crystal, symmetry, system, method, remark, result
RbLiZrF6, "P312, trigonal", -, r2SCAN, doubtful, harmonic average of the effective mass of holes over crystal directions 5.896 m_e
B3 BeSe, -, -, r2SCAN, -, harmonic average of the effective mass of holes over crystal directions 0.369 m_e
C4H11NO2S, "Pmn21, orthorhombic", sheared by +3.38% between the [100] and [001] axes, r2SCAN+D3(BJ), -, harmonic average of the effective mass of holes over crystal directions 1.481 m_e; strain energy 0.448 meV atom⁻¹; τ_shear 0.508 GPa
γ-Ge3N4, "Fd-3m, cubic", ε_biax = -2.4% in the (110) plane, PBEsol, -, harmonic average of the effective mass of holes over crystal directions 0.875 m_e; median optical transition energy 7.966 eV; mean in-plane normal stress in the tension-positive convention -14.40 GPa
PbGe7SeTe7, Cm, -3% uniaxial strain along [100], PBEsol, -, harmonic average of the effective mass of holes over crystal directions 0.139 m_e; strain energy 0.663 meV atom⁻¹; applied uniaxial stress (σ > 0 for tension) -0.321 GPa
Al2B4N3As3, "Amm2, orthorhombic", lattice fixed to that of Ga2B4N3As3, r2SCAN+D3(BJ), -, harmonic average of the effective mass of holes over crystal directions 0.462 m_e
ordered Sn0.75Si0.25O2, "I-42m, tetragonal", -, vdW-DF2, doubtful, harmonic average of the effective mass of holes over crystal directions 5.043 m_e
BaHfAs2O8, "C2/m, monoclinic", -, LDA, doubtful, harmonic average of the effective mass of holes over crystal directions 3.782 m_e
C8H8I4, "P21/c, monoclinic", -, rVV10, -, harmonic average of the effective mass of holes over crystal directions 1.248 m_e
HfSn2S5Se, "Cm, monoclinic", external pressure of 0.5 GPa, r2SCAN+rVV10, doubtful, harmonic average of the effective mass of holes over crystal directions 0.410 m_e
Al4B3N6P, "R3m, rhombohedral", -, N12, doubtful: the gap is so narrow that the bands may be inverted, harmonic average of the effective mass of holes over crystal directions 0.389 m_e
C5N4, "R3c, rhombohedral", -, rev-vdW-DF2, doubtful, harmonic average of the effective mass of holes over crystal directions 3.070 m_e